Compound, Symmetry, Functional, Remark, Result
chalcopyrite zinc tin diarsenide, I-42d, r2SCAN+rVV10, without LO-TO splitting, highest optical phonon frequency at Γ 241 cm⁻¹
Cr2SSe2, C2/m, HSE06, -, "calculated smallest direct band-gap energy E_g,dir 0.68 eV"
lithium calcium palladium hydride LiCaPd2H6, Fm-3m, linear response in r2SCAN, -, electron-phonon coupling constant λ (r2SCAN) 0.43
CsScI3, P63/mmc, "r2SCAN+rVV10, from the Fermi surface", -, ⟨ħω_p⟩ 1.77 eV